{"formula": "AgCuAu2Sn2", "sg": "Cmcm, orthorhombic", "case": "-1.2% biaxial strain in the (001) plane", "xc": "DFT (PBE)", "remark": "doubtful", "energy relative to the unstrained structure [meV atom⁻¹]": 2.452}
{"formula": "2H-InAs", "case": "+2% uniaxial strain along [1-100], other dimensions held", "xc": "DFT (PBE)", "energy relative to the unstrained structure [meV atom⁻¹]": 2.919, "σ_uniaxial (tensile > 0) [GPa]": 1.599}
{"formula": "TaW", "sg": "Cmmm, orthorhombic", "case": "+1.2% biaxial strain in the (001) plane", "xc": "PET-OMat-S (machine-learned potential)", "energy relative to the unstrained structure [meV atom⁻¹]": 4.308, "mean in-plane normal stress in the tension-positive convention [GPa]": 3.380}
{"formula": "Al4PAs2Sb", "sg": "R3m, rhombohedral", "case": "+1% uniaxial strain along [0001]", "xc": "MACE-MPA-0 (machine-learned potential)", "energy relative to the unstrained structure [meV atom⁻¹]": 0.807, "σ_uniaxial (tensile > 0) [GPa]": 1.074}
{"formula": "Hf2ZrTiO8", "sg": "P-4m2, tetragonal", "case": "+2.4% biaxial strain in the (001) plane, other dimensions held", "xc": "DFT-LDA", "energy relative to the unstrained structure [meV atom⁻¹]": 20.86, "mean in-plane normal stress in the tension-positive convention [GPa]": 10.50}
{"formula": "wurtzite AlAs", "case": "+3.6% biaxial strain in the (10-10) plane", "xc": "GFN1-xTB (tight binding)", "energy relative to the unstrained structure [meV atom⁻¹]": 19.95, "mean in-plane normal stress in the tension-positive convention [GPa]": 3.947}
{"formula": "In4SbP3", "sg": "P-43m, cubic", "case": "+2.4% biaxial strain in the (001) plane, other dimensions held", "xc": "DFT-LDA", "energy relative to the unstrained structure [meV atom⁻¹]": 12.38, "mean in-plane normal stress in the tension-positive convention [GPa]": 2.960}
{"formula": "Li2BiNbO6", "sg": "R3, rhombohedral", "case": "+2% biaxial strain in the (10-10) plane", "xc": "DFT (PBE)", "energy relative to the unstrained structure [meV atom⁻¹]": 5.828, "mean in-plane normal stress in the tension-positive convention [GPa]": 4.314}
{"formula": "Al3PAs2", "sg": "Cmc21, orthorhombic", "case": "+3% uniaxial strain along [010], other dimensions held", "xc": "PET-OMat-S (machine-learned potential)", "energy relative to the unstrained structure [meV atom⁻¹]": 7.967, "σ_uniaxial (tensile > 0) [GPa]": 3.711}
{"formula": "MoO3-II", "sg": "P21/m, monoclinic", "case": "+1% uniaxial strain along [010], other dimensions held", "xc": "rev-vdW-DF2", "energy relative to the unstrained structure [meV atom⁻¹]": 0.831, "σ_uniaxial (tensile > 0) [GPa]": 2.576}
{"formula": "CuPt-ordered In2AsSb", "case": "+1% biaxial strain in the (10-10) plane", "xc": "CHGNet 0.3.0 (machine-learned potential)", "energy relative to the unstrained structure [meV atom⁻¹]": 0.005, "mean in-plane normal stress in the tension-positive convention [GPa]": 0.018}
{"formula": "InGa3As2Sb2", "sg": "P3m1, trigonal", "case": "+2.4% biaxial strain in the (0001) plane", "xc": "DFT (r2SCAN)", "energy relative to the unstrained structure [meV atom⁻¹]": 11.67, "mean in-plane normal stress in the tension-positive convention [GPa]": 2.718}
{"formula": "siderite (FeCO3)", "sg": "R-3c, rhombohedral", "case": "+2% biaxial strain in the (11-20) plane", "xc": "SevenNet-0 (machine-learned potential)", "energy relative to the unstrained structure [meV atom⁻¹]": 3.451, "mean in-plane normal stress in the tension-positive convention [GPa]": 2.669}
{"formula": "TaMnB4", "sg": "R3m, rhombohedral", "case": "+1% biaxial strain in the (0001) plane", "xc": "MACE-MPA-0 (machine-learned potential)", "energy relative to the unstrained structure [meV atom⁻¹]": 3.119, "mean in-plane normal stress in the tension-positive convention [GPa]": 5.615}
{"formula": "W3Mo2", "sg": "Fmmm", "case": "-3.6% biaxial strain in the (100) plane", "xc": "EAM (force field)", "energy relative to the unstrained structure [meV atom⁻¹]": 69.76, "mean in-plane normal stress in the tension-positive convention [GPa]": -19.30}
{"formula": "Li4TaBiNb2O12", "sg": "R3, rhombohedral", "case": "-1.5% uniaxial strain along [0001]", "xc": "rev-vdW-DF2", "remark": "doubtful: it includes the strain energy of another functional's geometry", "energy relative to the unstrained structure [meV atom⁻¹]": 3.068}